HF + Ti(NH2)3(NHTi(NH2)3) → TiF(NH2)3 + Ti(NH2)4 (in water), undissociated molecules at 1 mol/L in pure water, no explicit solvent | PBE0-D3(BJ)/SMD//B3LYP-D4 (remark: checked against only a few measurements; the continuum hydrates HF too weakly) | reaction free energy at 25 °C -91.4 kJ mol⁻¹
aqueous-phase reaction of H2SO4 with In(OH)2(AsH2)(H2O) to form S(O)2(OH)(OIn(OH)2(H2O)) and AsH3, undissociated molecules at 1 mol/L in pure water, no explicit solvent | ωB97M-V/SMD//B3LYP-D4 (remark: checked against only a few measurements) | reaction free energy at 25 °C -45.5 kJ mol⁻¹ | electronic energy of reaction -57.5 kJ mol⁻¹
aqueous-phase reaction of H2SO4 with Si(OH)3(OSiF3) to form SiF3(OS(O)2(OH)) and Si(OH)4, undissociated molecules at 1 mol/L in pure water, no explicit solvent | r2SCAN-D4/SMD//B3LYP-D4 (remark: checked against only a few measurements) | reaction free energy at 25 °C 48.2 kJ mol⁻¹
the aqueous reaction HBr + Al(OH)2(SbH2)(H2O) → AlBr(OH)2(H2O) + SbH3, undissociated molecules at 1 mol/L in pure water, no explicit solvent | ωB97M-V/SMD//B3LYP-D4 (remark: checked against only a few measurements) | reaction free energy at 25 °C -123.7 kJ mol⁻¹ | electronic energy of reaction -123.0 kJ mol⁻¹
formation of H2O and GeF(OH)2(OSiH3) from H2O2 and GeF(OH)2(SiH3) in aqueous solution, undissociated molecules at 1 mol/L in pure water, no explicit solvent | LC-ωPBE-D3(BJ)/SMD//B3LYP-D4 (remark: checked against only a few measurements) | reaction free energy at 25 °C -428.2 kJ mol⁻¹
HCl + In(OH)2(OInF2(H2O))(H2O) → InF2Cl(H2O) + In(OH)3(H2O) in aqueous solution, undissociated molecules at 1 mol/L in pure water, no explicit solvent | ωB97M-V/SMD//B3LYP-D4 (remark: checked against only a few measurements) | reaction free energy at 25 °C -41.2 kJ mol⁻¹ | electronic energy of reaction -28.7 kJ mol⁻¹
H2O2 + In(OH)2(OGa(OH)2(H2O))(H2O) → Ga(OH)2(OOH)(H2O) + In(OH)3(H2O) in aqueous solution, undissociated molecules at 1 mol/L in pure water, no explicit solvent | PBE0-D3(BJ)/SMD//B3LYP-D4 (remark: checked against only a few measurements) | reaction free energy at 25 °C 49.1 kJ mol⁻¹
formation of H2SO4 and Si(OH)2(GeH3)(OGeH3) from S(O)2(OH)(OOH) and Si(OH)2(GeH3)2 in aqueous solution, undissociated molecules at 1 mol/L in pure water, no explicit solvent | DLPNO-CCSD(T)/CBS//B3LYP-D4 plus ωB97M-V/SMD solvation (remark: checked against only a few measurements) | reaction free energy at 25 °C -496.7 kJ mol⁻¹
the aqueous reaction HCl + In(OH)2(PH2)(H2O) → PH3 + InCl(OH)2(H2O), undissociated molecules at 1 mol/L in pure water, no explicit solvent | DLPNO-CCSD(T)/CBS//B3LYP-D4 plus ωB97M-V/SMD solvation (remark: checked against only a few measurements) | reaction free energy at 25 °C -66.4 kJ mol⁻¹
formation of CH3COOH and GeH2(OH)(OGeH3) from CH3C(O)OOH and GeH2(OH)(GeH3) in aqueous solution, undissociated molecules at 1 mol/L in pure water, no explicit solvent | ωB97M-V/C-PCM//B3LYP-D4 (remark: checked against only a few measurements) | reaction free energy at 25 °C -368.9 kJ mol⁻¹
the aqueous reaction CH3C(O)OOH + Si(OH)(SiH3)2(OSiH3) → CH3COOH + Si(OH)(SiH3)(OSiH3)2, undissociated molecules at 1 mol/L in pure water, no explicit solvent | ωB97M-V/C-PCM//B3LYP-D4 (remark: checked against only a few measurements) | reaction free energy at 25 °C -549.5 kJ mol⁻¹
the aqueous reaction NH3 + SiF(NH2)2(NHSiH3) → SiH3(NH2) + SiF(NH2)3, undissociated molecules at 1 mol/L in pure water, no explicit solvent | r2SCAN-D4/SMD//B3LYP-D4 (remark: checked against only a few measurements) | reaction free energy at 25 °C 8.9 kJ mol⁻¹
formation of H2O and In(OH)2(OAsH2)(H2O) from H2O2 and In(OH)2(AsH2)(H2O) in aqueous solution, undissociated molecules at 1 mol/L in pure water, no explicit solvent | LC-ωPBE-D3(BJ)/SMD//B3LYP-D4 (remark: checked against only a few measurements) | reaction free energy at 25 °C -268.7 kJ mol⁻¹
formation of H2O and SiH(OH)(SiH3)2 from H2O2 and SiH2(SiH3)2 in aqueous solution, undissociated molecules at 1 mol/L in pure water, no explicit solvent | DLPNO-CCSD(T)/CBS//B3LYP-D4 plus ωB97M-V/SMD solvation (remark: checked against only a few measurements) | reaction free energy at 25 °C -409.6 kJ mol⁻¹
aqueous conversion of SiF3(NHSiH3) and H2SO4 into SiH3(NH2) and SiF3(OS(O)2(OH)), undissociated molecules at 1 mol/L in pure water, no explicit solvent | r2SCAN-D4/SMD//B3LYP-D4 (remark: checked against only a few measurements) | reaction free energy at 25 °C 14.8 kJ mol⁻¹
the aqueous reaction CH3COOH + Sn(OH)3(OSn(OH)3) → Sn(OH)3(OC(O)(CH3)) + Sn(OH)4, undissociated molecules at 1 mol/L in pure water, no explicit solvent | ωB97M-V/C-PCM//B3LYP-D4 (remark: checked against only a few measurements) | reaction free energy at 25 °C 21.0 kJ mol⁻¹